Calculated properties

- Ga3AlMg2O8 [R-3m]: SevenNet-l3i5 (machine-learned potential) VRH shear modulus G 75.41 GPa, Young's modulus (Voigt–Reuss–Hill average) 196.4 GPa, maximum zone-centre vibrational frequency of the computational cell 662.2 1/cm, mixing energy relative to MgAl2O4 and MgGa2O4 in the Fd-3m structure 6.612 meV per atom, Poisson's ratio (Hill) 0.302, longitudinal sound velocity v_l (polycrystalline) 7.567 km s⁻¹
- δ-tungsten mononitride [P-6m2]: PET-MAD-S 1.6 (machine-learned potential) VRH shear modulus G 134.6 GPa, Young's modulus (Voigt–Reuss–Hill average) 357.8 GPa, single-crystal elastic constant C11 554.8 GPa, single-crystal elastic constant C12 205.4 GPa, single-crystal elastic constant C13 251.8 GPa, single-crystal elastic constant C33 634.7 GPa [lab value: WN (phase not stated): Young's modulus 390 GPa (single crystal)]
- Cs3RbCd2Pb2 [Pm]: PET-OMat-S (machine-learned potential) VRH shear modulus G 4.76 GPa, Young's modulus (Voigt–Reuss–Hill average) 12.06 GPa, maximum zone-centre vibrational frequency of the computational cell 145.3 1/cm, mixing energy relative to Cs2CdPb and Rb2CdPb in the Cmcm structure 2.004 meV per atom, Poisson's ratio (Hill) 0.267, longitudinal sound velocity v_l (polycrystalline) 1.779 km s⁻¹
- Ti3Fe5RuSi2Ge [Cm]: HSE06 VRH shear modulus G 175.4 GPa, Young's modulus (Voigt–Reuss–Hill average) 427.9 GPa, mixing energy relative to Ti3Fe5RuSi3 and Ti3Fe5RuGe3 in the Imm2 structure 0.431 meV per atom, Poisson's ratio (Hill) 0.220, longitudinal sound velocity v_l (polycrystalline) 7.943 km s⁻¹, S-wave velocity of the polycrystalline material 4.761 km s⁻¹
- In2CuAgTe4 [I-42m]: PET-MAD-S 1.6 (machine-learned potential) VRH shear modulus G 15.69 GPa, Young's modulus (Voigt–Reuss–Hill average) 42.05 GPa, single-crystal elastic constant C11 55.96 GPa, single-crystal elastic constant C12 38.78 GPa, single-crystal elastic constant C13 37.54 GPa, single-crystal elastic constant C33 55.38 GPa
- Nb2Ti2ZrN5 [I4mm]: PET-OMAD-S (machine-learned potential) VRH shear modulus G 141.4 GPa, Young's modulus (Voigt–Reuss–Hill average) 361.4 GPa, single-crystal elastic constant C11 459.4 GPa, single-crystal elastic constant C12 245.3 GPa, single-crystal elastic constant C13 131.4 GPa, single-crystal elastic constant C33 508.4 GPa
- Au3Ti2 [P4/nmm]: MACE-MPA-0 (machine-learned potential) VRH shear modulus G 58.10 GPa, Young's modulus (Voigt–Reuss–Hill average) 155.5 GPa, single-crystal elastic constant C11 192.6 GPa, single-crystal elastic constant C12 152.8 GPa, single-crystal elastic constant C13 128.0 GPa, single-crystal elastic constant C33 242.0 GPa
- Zr2TiFe2Cu [I4/mmm]: PET-OMat-S (machine-learned potential) VRH shear modulus G 39.29 GPa, Young's modulus (Voigt–Reuss–Hill average) 107.2 GPa, maximum zone-centre vibrational frequency of the computational cell 247.9 1/cm, mixing energy relative to Zr3Fe2Cu and Ti3Fe2Cu in the P4/mmm structure 33.59 meV per atom, Poisson's ratio (Hill) 0.364, longitudinal sound velocity v_l (polycrystalline) 5.043 km s⁻¹
- ScGe2TaO8 [I-4m2]: PBEsol VRH shear modulus G 89.02 GPa, Young's modulus (Voigt–Reuss–Hill average) 234.4 GPa, single-crystal elastic constant C11 364.6 GPa, single-crystal elastic constant C12 89.10 GPa, single-crystal elastic constant C13 142.6 GPa, single-crystal elastic constant C33 465.1 GPa
- Ti2TaNbN4 [I4/mmm]: MACE-MPA-0 (machine-learned potential) VRH shear modulus G 104.2 GPa, Young's modulus (Voigt–Reuss–Hill average) 277.5 GPa, single-crystal elastic constant C11 575.6 GPa, single-crystal elastic constant C12 121.1 GPa, single-crystal elastic constant C13 118.5 GPa, single-crystal elastic constant C33 599.4 GPa
- AcLa7 [Fm-3m]: MACE-MPA-0 (machine-learned potential) VRH shear modulus G 16.53 GPa, Young's modulus (Voigt–Reuss–Hill average) 39.93 GPa, single-crystal elastic constant C11 35.88 GPa, single-crystal elastic constant C12 16.25 GPa, single-crystal elastic constant C44 23.43 GPa, maximum zone-centre vibrational frequency of the computational cell 72.78 1/cm
- Ir8Fe [I4/mmm]: MACE-MPA-0 (machine-learned potential) VRH shear modulus G 211.6 GPa, Young's modulus (Voigt–Reuss–Hill average) 536.4 GPa, single-crystal elastic constant C11 686.4 GPa, single-crystal elastic constant C12 196.5 GPa, single-crystal elastic constant C13 270.5 GPa, single-crystal elastic constant C33 610.8 GPa
- BiInRb2I6 [R3]: MACE-MPA-0 (machine-learned potential) VRH shear modulus G 3.82 GPa, Young's modulus (Voigt–Reuss–Hill average) 10.35 GPa, maximum zone-centre vibrational frequency of the computational cell 105.4 1/cm, Poisson's ratio (Hill) 0.355, longitudinal sound velocity v_l (polycrystalline) 2.035 km s⁻¹, S-wave velocity of the polycrystalline material 0.965 km s⁻¹
- WNb6CN6 [P3m1]: PET-OMat-S (machine-learned potential) VRH shear modulus G 213.8 GPa, Young's modulus (Voigt–Reuss–Hill average) 525.0 GPa, single-crystal elastic constant C11 588.0 GPa, single-crystal elastic constant C12 185.0 GPa, single-crystal elastic constant C13 151.1 GPa, single-crystal elastic constant C33 752.6 GPa
- InVO4 [I41/a]: MACE-MPA-0 (machine-learned potential) VRH shear modulus G 27.39 GPa, Young's modulus (Voigt–Reuss–Hill average) 76.75 GPa, single-crystal elastic constant C11 238.7 GPa, single-crystal elastic constant C12 136.5 GPa, single-crystal elastic constant C13 93.49 GPa, single-crystal elastic constant C33 128.4 GPa
- Ni7Fe2Y2La [C2]: MACE-MPA-0 (machine-learned potential) VRH shear modulus G 49.71 GPa, Young's modulus (Voigt–Reuss–Hill average) 130.1 GPa, maximum zone-centre vibrational frequency of the computational cell 248.0 1/cm, mixing energy relative to LaY2Ni9 and LaY2Fe9 in the R-3m structure 21.31 meV per atom, Poisson's ratio (Hill) 0.309, longitudinal sound velocity v_l (polycrystalline) 4.834 km s⁻¹
- Hf6C5O [C2/m]: SevenNet-0 (machine-learned potential) VRH shear modulus G 132.7 GPa, Young's modulus (Voigt–Reuss–Hill average) 336.1 GPa, Poisson's ratio (Hill) 0.266, longitudinal sound velocity v_l (polycrystalline) 5.713 km s⁻¹, S-wave velocity of the polycrystalline material 3.226 km s⁻¹, Debye characteristic temperature from elastic data 461.0 K
- In2ScYN4 [P4mm]: PET-MAD-S 1.6+D3(BJ) (machine-learned potential) VRH shear modulus G 114.6 GPa, Young's modulus (Voigt–Reuss–Hill average) 281.5 GPa, single-crystal elastic constant C11 329.4 GPa, single-crystal elastic constant C12 65.85 GPa, single-crystal elastic constant C13 116.1 GPa, single-crystal elastic constant C33 298.8 GPa
- Ru3NbGe2 [P4/mmm]: MACE-MPA-0 (machine-learned potential) VRH shear modulus G 77.06 GPa, Young's modulus (Voigt–Reuss–Hill average) 209.4 GPa, single-crystal elastic constant C11 406.1 GPa, single-crystal elastic constant C12 155.4 GPa, single-crystal elastic constant C13 198.8 GPa, single-crystal elastic constant C33 310.5 GPa
- SnPd8 [I4/mmm]: SevenNet-l3i5 (machine-learned potential) VRH shear modulus G 42.35 GPa, Young's modulus (Voigt–Reuss–Hill average) 116.6 GPa, single-crystal elastic constant C11 232.0 GPa, single-crystal elastic constant C12 101.0 GPa, single-crystal elastic constant C13 140.3 GPa, single-crystal elastic constant C33 186.9 GPa
- Hg3CdS2SeTe [Amm2]: PET-OMat-S (machine-learned potential) VRH shear modulus G 13.41 GPa, Young's modulus (Voigt–Reuss–Hill average) 36.39 GPa, maximum zone-centre vibrational frequency of the computational cell 240.3 1/cm, mixing energy relative to Cd4S2SeTe and Hg4S2SeTe in the Amm2 structure 9.052 meV per atom, Poisson's ratio (Hill) 0.357, longitudinal sound velocity v_l (polycrystalline) 2.983 km s⁻¹
- chalcopyrite ZnGeP2 [I-42d]: HSE06 VRH shear modulus G 53.66 GPa, Young's modulus (Voigt–Reuss–Hill average) 132.4 GPa, single-crystal elastic constant C11 132.9 GPa, single-crystal elastic constant C12 56.30 GPa, single-crystal elastic constant C13 59.12 GPa, single-crystal elastic constant C33 132.8 GPa
- Cu4IrCo3Hf4Sc4 [P-43m]: PET-OMat-S (machine-learned potential) VRH shear modulus G 45.22 GPa, Young's modulus (Voigt–Reuss–Hill average) 121.2 GPa, maximum zone-centre vibrational frequency of the computational cell 255.2 1/cm, mixing energy relative to ScHfIrCu and ScHfCoCu in the F-43m structure 1.897 meV per atom, Poisson's ratio (Hill) 0.340, longitudinal sound velocity v_l (polycrystalline) 4.415 km s⁻¹
- Bi2NiAu [P-3m1]: SevenNet-l3i5 (machine-learned potential) VRH shear modulus G 19.23 GPa, Young's modulus (Voigt–Reuss–Hill average) 53.42 GPa, single-crystal elastic constant C11 100.4 GPa, single-crystal elastic constant C12 69.21 GPa, single-crystal elastic constant C13 64.64 GPa, single-crystal elastic constant C33 127.1 GPa